First-principles data

r2SCAN-D4//ωB97X-D3(BJ) gives the gas-phase dissociation Zr(OiPr) → Zr + OiPr (remark: not checked against measurements; an atom's spin-orbit lowering may be too small) a bond dissociation energy at 0 K of 4.80 eV. PBE0-D3(BJ)//ωB97X-D3(BJ) predicts that Cl atom loss from gaseous MoHCl2 to form MoHCl (remark: not checked against measurements) has a bond dissociation energy at 0 K of 3.92 eV. r2SCAN-D4//ωB97X-D3(BJ) predicts that Br atom loss from gaseous CBrI2 to form CI2 (remark: not checked against measurements) has a bond dissociation energy at 0 K of 2.57 eV. r2SCAN-D4//ωB97X-D3(BJ) gives vapor-phase Ir(O2CH)2 splitting into neutral Ir(O2CH) and O2CH fragments (remark: not checked against measurements; a ground state's spin is unsure) a bond dissociation energy at 0 K of 4.92 eV. r2SCAN-D4//ωB97X-D3(BJ) predicts that the gas-phase dissociation SiF4(py) → SiF4 + pyridine (py: pyridine) (remark: not checked against measurements) has a bond dissociation energy at 0 K of 0.43 eV. B2GP-PLYP-D3(BJ)//ωB97X-D3(BJ) gives the gas-phase dissociation CoEt(CO)3 → Co(CO)3 + C2H5 (remark: not checked against measurements; the double hybrid and the other functionals disagree; spin-contaminated) a bond dissociation energy at 0 K of 3.49 eV. PBE0-D3(BJ)//ωB97X-D3(BJ) gives Cl atom loss from gaseous MoO2HCl to form MoO2H (remark: not checked against measurements) a bond dissociation energy at 0 K of 4.46 eV. ωB97M-V//ωB97X-D3(BJ) gives I atom loss from gaseous RuI(CO)2 to form Ru(CO)2 (remark: not checked against measurements) a bond dissociation energy at 0 K of 2.81 eV.